Calculated properties

Formula, Space group, System, Theory, Remark, Result
(2×1) phase of H-covered Si(001), -, "band of the twist of BH2 bonded to two Si (one mode per cell) at the reacting site after the step BH3(g) + H* → BH2* + H2(g) (at a surface Si atom), 2.4 nm² cell", DFT-PBEsol, the product may have lower forms, harmonic vibrational frequency 642 1/cm
amorphous In-Ga-Zn oxide (In:Ga:Zn = 1:2:1), -, "O atom (bonded to 1 Ga and 2 Zn; to 1 In, 1 Ga and 2 Zn without the defect; 2.63 Å from the defect) at interstitial H (charge +1; as a hydroxyl; nearest metals Ga at 2.5 Å, In at 2.7 Å, Zn at 2.7 Å, In at 2.9 Å and Ga at 2.9 Å)", HSE06 on r2SCAN geometries, "such values missed their lab check; a learned potential made the glass; the sign means little, as η is near 1", oxygen-17 quadrupolar coupling C_Q 2.68 MHz
"H-precovered Si0.5Ge0.5(001)-(2×1), reaction site excepted, under −2.0% epitaxial strain to match Si", -, "reaction SiH2Cl2(g) → SiH2Cl* + Cl* (dissociative adsorption; SiH2Cl goes to the Ge atom and Cl to the Si atom) at the two atoms of one dimer (bare Si and bare Ge), 2.36 nm² cell", rev-vdW-DF2//r2SCAN+rVV10, r2SCAN+rVV10 missed its lab check on barriers; a barrierless path may exist; one random arrangement of the alloy, "barrier height referenced to the adsorbed state 0.24 eV; ΔETS with reactants at infinite separation as reference -0.14 eV; Ea,rev 1.65 eV; energetic span of the reaction path (largest rise from any state to a later one) 0.24 eV"
bare Co(0001) surface, -, "S atom (in C6H5S; bonded to C, and to 2 Co of the surface) of reacted PhSH (split into C6H5S (on Co) and H (on Co)), coverage 1.19 per nm²", PBEsol ΔSCF on r2SCAN+rVV10 geometries, not checked against measurements; other products may be lower, "core-level S 2p3/2 binding-energy shift (relative to S bonded to H and C in gaseous PhSH, after adding the adsorbate-free surface's work function) -1.96 eV"
antipolar Pbca phase of Hf0.5Zr0.5O2 with Gd substituted on 6.25% of the cation sites and 1.56% of the O sites vacant for charge compensation, -, "clamped to the polar phase's (111) plane at 0% biaxial strain, in its own lowest orientation, one quasi-random Hf15Zr15Gd2O63 cell", DFT-PBEsol, not checked against measurements, short lattice constant of the pseudocubic cell 5.032 angstrom; bpc (apc ≤ bpc ≤ cpc) 5.090 angstrom; pseudocubic long-axis length 5.250 angstrom
"unsaturated As bond with As, Ga and In back-bonds, one each, near the interface of Al2O3 on As-terminated In0.5Ga0.5As(001)", -, "1.4 Å into the In0.5Ga0.5As from interface 2, the lower As-terminated (001) face of In0.5Ga0.5As against Al2O3, total charge 0, reaction: among the atoms of As• + HCl, a step that breaks As-H and forms As-H", LC-ωPBE, one path at one site in one model; a more direct path may be much lower; the dangling bond's spin starts on another atom; not checked against measurements, "barrier for the forward reaction 1.75 eV; Ea,rev 1.75 eV"
amorphous indium-zinc oxide (1:3 In:Zn), -, "O atom (neighbours Zn at 1.99 Å (which has 5 O), Zn at 2.04 Å (4 O), Zn at 2.08 Å (4 O), In at 2.19 Å (6 O)), defect-free, quenched sample 4, 1 eV broadening, energy scale calibrated to ZnO's measured peak", r2SCAN with a full core hole, not checked against measurements; a learned potential made the glass, X-ray absorption cross-section σ at O K-edge peak 1 of 3 0.96 Mb; O K-edge absorption cross section at the 2nd of 3 peaks 0.88 Mb; O K-edge absorption cross section at the 3rd of 3 peaks 0.49 Mb
the gas-phase addition MoOCl3 + SiH4 → MoH(SiH3O)Cl3, -, -, ωB97X-D3(BJ), -, Hirshfeld partial charge on the Mo atom of the first reactant 0.76 e; reacting Si-H bond distance in reactant 2 1.48 angstrom; second-reactant Mayer bond order for the Si–H bond that undergoes reaction 0.96; Si Hirshfeld charge (reactant 2) 0.29 e
"NEt3 adsorbed on TiN(111), with a full layer of NH in the places of the next N", -, "coverage 1.08 per nm², intact", r2SCAN+rVV10, an idealized termination, "adsorbate charge state from Bader charge analysis (net charge, electron gain negative) 0.01 e; work function change upon adsorption -0.23 eV"
isolated neutral Ar–Cr atom pair, -, "lowest electronic state found, spin-unrestricted", scalar-relativistic LDA, unlike r2SCAN's, Nα − Nβ at R = 1.8 Å 4
gaseous HfCl3(NSi2H6), -, name: trichloro(disilylamido)hafnium, ωB97M-V without VV10//ωB97X-D3(BJ), not checked against measurements, average static electronic dipole polarizability 20.5 Å³
reaction cyclo[CH(SiCl2)CHCHCHCH]* → (Cp)* + SiCl2* on Sc/Si-terminated ScSi(010) (axes c < a < b), -, -, harmonic transition-state theory on rev-vdW-DF2, this method missed its lab check on barriers; the saddle is mainly another motion than the bond's breaking; further bonds break past the saddle, "300 °C reverse rate constant per site at unit coverages, log10(k/s⁻¹) -1.8"
amorphous Si3N4 with surface densities of 4.3 NH2 and 4.3 NH per nm², -, "reaction Mo(CO)6 → Mo(CO)5* + CO at a full inhibitor layer of butyltrihydroxysilane (bound by Si(nBu)(OH)3 + NH2* → SiC4H11O3* + NH3; 3.4 per nm²), less one molecule per cell,, 1.16 nm² cell", optB88-vdW//r2SCAN+rVV10, "not checked against measurements; from a constrained structure, not a true saddle; its edge-sharing tetrahedra may be unusually reactive; one patch of a glass that a learned potential made; the reference layer relaxed to a lower form; the slab has a lower form", "ΔE‡ relative to the separated reactants 0.53 eV; surface reaction barrier starting from the adsorbed state 1.64 eV; ETS(inhibited) − ETS(uninhibited), each at its best site 0.11 eV"
zinc blende Al0.75Sc0.25N with Zn on 8.33% of the cation sites and O on 8.33% of the anion sites, -, "stress-free, one quasi-random Al32Sc12Zn4N44O4 cell", HSE06 on r2SCAN+rVV10 geometries, not checked against measurements, "VBM position with the wurtzite VBM as zero, anion-aligned -0.11 eV; CBM relative to wurtzite CBM (aligned at the anions) -0.67 eV"
Hf/graphene (single adatom), -, -, r2SCAN+rVV10, functionals disagree on its spin, shortest interatomic distance to C at the top of the lowest hopping barrier 2.29 angstrom; vertical distance above the clean surface's outermost atom at the saddle of the minimum-barrier hop 2.06 angstrom; Bader charge at the saddle point of the lowest-barrier hop 0.75 e; unsigned Hirshfeld spin moment of the adatom in the transition state for the easiest hop 0.85 Bohr magnetons
reaction Si(SiCl3)Cl2(g) + e⁻ → SiCl2⁺(g) + SiCl3(g) + 2e⁻, -, -, ωB97M-V//ωB97X-D3(BJ), not checked against measurements, thermochemical onset at 0 K 11.04 eV
the reaction Rh(acac)2* → Rh(acac)* + acac* on Rh(111), -, acac: acetylacetonate, optB88-vdW//rev-vdW-DF2, this method puts whole depositions too far uphill, reaction energy at infinite separation of the adsorbed species 0.78 eV
gas-phase dissociative ionization e⁻ + CF3CF=CHF → CF3CCHF⁺ (rearranged) + F + 2 e⁻, -, "parent molecule: (Z)-1,2,3,3,3-pentafluoropropene", ωB97M-V//ωB97X-D3(BJ), -, thermochemical onset at 0 K 12.92 eV
gaseous TaCl4(OiPr), -, name: tetrachloro(isopropoxo)tantalum, ωB97X-D3(BJ), -, widest angle at tantalum between Ta–Cl and Ta–O bonds 116 °
gas-phase protolysis Pt(MeCp)(CH3)3 + N2H4 → Pt(NH2NH)(CH3)3 + MeCpH, -, MeCpH: 1-methylcyclopentadiene, PBE0-D3(BJ)//ωB97X-D3(BJ), the same calculation in ωB97M-V missed its lab check on transition metals' reaction enthalpies, ΔH_rxn at 298 K 136.1 kJ/mol
a-InGaZnO (In:Ga:Zn = 2:1:2), -, "O atom (neighbours In at 2.07 Å (which has 5 O), In at 2.07 Å (4 O), In at 2.09 Å (6 O); 3.92 Å from the defect) at an O vacancy holding one H (charge 0; as H on metal; the missing O was bonded to 1 In, 1 Ga and 1 Zn; nearest metals Ga at 1.8 Å, Zn at 1.9 Å, In at 2.7 Å, Zn at 3.0 Å and Zn at 3.3 Å)", HSE06 on r2SCAN geometries, not checked against measurements; a learned potential made the glass; it may ionize in a larger cell; this form is never the stable one in HSE06, ¹⁷O isotropic hyperfine coupling constant -62.1 MHz; smallest-magnitude principal value of the ¹⁷O hyperfine tensor -51.9 MHz; intermediate-magnitude principal component of the oxygen-17 hyperfine interaction -52.3 MHz; oxygen-17 principal hyperfine parameter A of largest magnitude -82.0 MHz
pseudomorphic Pb on Nb(100), -, -, rev-vdW-DF2, the same calculation in r2SCAN+rVV10 missed its lab check on wetting, "ΔE per atom for adding monolayer 1 from unstrained bulk metal (< 0 for wetting) -0.98 eV; layer 2 addition energy per atom, relative to the equilibrium bulk metal 0.05 eV; surface energy change Δγ at 1 ML, with the film metal referenced to its bulk -1.45 J/m2; energy cost per atom of placing the first monolayer in the second layer, with the substrate's top layer above it 2.45 eV"
"antipolar orthorhombic ZrO2 (Pbca) with 6.25 cat.% La, 3.12 cat.% Ti and charge-compensating oxygen vacancies (1.56% of O sites)", -, "stress-free, one quasi-random Zr29La2TiO63 cell", DFT-PBEsol, not checked against measurements, short lattice constant of the pseudocubic cell 5.045 angstrom; bpc (apc ≤ bpc ≤ cpc) 5.108 angstrom; pseudocubic long-axis length 5.262 angstrom
gas-phase proton-transfer reaction Zn(CH3)2 + HCOOH → Zn(HCOO)(CH3) + CH4, -, -, PBE0-D3(BJ)//ωB97X-D3(BJ), the same calculation in ωB97M-V missed its lab check on activation energies, activation enthalpy ΔH‡ at 298 K for the singlet pathway from isolated reactants -5.4 kJ/mol
isolated neutral Sc–W atom pair, -, "lowest electronic state found, spin-unrestricted", scalar-relativistic r2SCAN, -, ⟨S²⟩ value at R = 0.3 Å 0.76; ⟨S²⟩ value at R = 0.35 Å 0.76; ⟨S²⟩ value at R = 0.4 Å 0.76; ⟨S²⟩ value at R = 0.45 Å 0.76; ⟨S²⟩ value at R = 0.5 Å 0.76; ⟨S²⟩ value at R = 0.6 Å 0.75
Ge(100)-(2×1):H with one H per dimer atom, -, "etch step (*Ge)2(*GeH)GeF + HCl(g) → (*Ge)(*GeH)GeClF + *GeH (HCl breaking the Ge-Ge back bond), 1.28 nm² cell", transition-state theory on HSE06-D3(BJ)//r2SCAN+rVV10 with a ωB97M-V cluster correction, r2SCAN+rVV10 missed its lab check on barriers, "base-10 logarithm of the reaction rate in s⁻¹ per unoccupied site, starting from the gaseous reactant at 1 Torr and 25 °C -19.3; base-10 logarithm of the reaction rate in s⁻¹ per unoccupied site, starting from the gaseous reactant at 1 Torr and 250 °C -9.7; base-10 logarithm of the reaction rate in s⁻¹ per unoccupied site, starting from the gaseous reactant at 1 Torr and 600 °C -4.5; log base 10 of the per-second reaction rate constant of the adsorbed species at 25 °C -16.0; log base 10 of the per-second reaction rate constant of the adsorbed species at 250 °C -3.7; log base 10 of the per-second reaction rate constant of the adsorbed species at 600 °C 2.8"
oxidation of the Si–H bond in the SiGe cluster model Si(GeH3)2(OH)–H by H2O2 in aqueous solution, -, "3 further explicit waters, etchant at 1 mol/L, an alternative to the lowest path found, multistep oxidation", ωB97M-V/SMD//B3LYP-D4, "this method missed its lab check; probably too high, as this functional overestimates saddles with a long O-O bond", Gibbs free energy barrier at 25 °C (largest rise from the reactants or any preceding minimum) 133.0 kJ/mol
ZrHfO4, Pc, "Cr_{i} diffusion, an ordered alloy, path: the lowest for long-range travel along one line, charge +3", DFT-r2SCAN, a rival form or path lies close; the supercell may bias an open shell's anisotropy; not checked against measurements, "lowest principal component of the activation elastic dipole tensor, transition state minus the orientation average of the ground state (positive if the crystal expands) -12.0 eV; intermediate principal value of the saddle-point elastic dipole tensor relative to the orientation-averaged ground state (positive = expansive) -9.8 eV; max. principal value of the migration dipole tensor, transition state minus orientational average of the ground state (> 0 for expansion) 8.3 eV"
Cl interstitial in amorphous InGaZnO4 (cooling rate 3 K/ps), -, "at a site where it rests at charge -1 as a chloride ion, with Cl bonded to Ga at 2.56 Å, Zn at 2.78 Å, Zn at 2.79 Å, Fermi level at the conduction band minimum, against ½Cl2", DFT-r2SCAN, a learned potential made the glass; not checked against measurements; one site in one model, E^f (q = -1) -0.78 eV
amorphous gallium-zinc oxide (2:1 Ga:Zn), -, "O atom (bonded to 3 Ga; 2.96 Å from the defect) at interstitial H (charge -1; as a hydroxyl; nearest metals Ga at 2.5 Å, Ga at 2.5 Å, Zn at 2.6 Å, Zn at 2.7 Å and Ga at 3.1 Å)", DFT-r2SCAN, "such values missed their lab check; a learned potential made the glass; metals trap two of the electrons, and in HSE06 such forms are almost never as stable as charge +1; includes a lasting rearrangement of the glass", oxygen-17 quadrupolar coupling C_Q 6.44 MHz; EFG asymmetry parameter η 0.32
wz-GaN with a cation-site Er concentration of 4.17%, -, "stress-free, one quasi-random Ga46Er2N48 cell", DFT (LDA), not checked against measurements, "ε11^S (static, ⊥ c) 9.94; c-axis static dielectric constant, strain-clamped 11.03"
CH3C(C)CHC(CH3)CH2O(a) → CH3C(C)CHC(CH3)CHO(a) + H(a) on the Ru(10-11) facet, -, -, rev-vdW-DF2, -, "breaking C-H bond distance at the TS 1.52 angstrom; rigid-slab imaginary frequency at the first-order saddle point, given as a positive number 820 1/cm; net Bader charge of the adsorbate at the transition state -1.17 e; zero-point energy correction to the forward activation energy -0.16 eV"